Computed values

| Crystal | Space group | Functional | Remark | Energy of mixing from BaPbHf2O6 and BaPbZr2O6 in the P4/mmm structure [meV/atom] |
|---|---|---|---|---|
| orthorhombic BaPbHfZrO$_6$ | Pmmm | PBEsol | doubtful: the cell and its end members may not have kept one structure | 0.182 |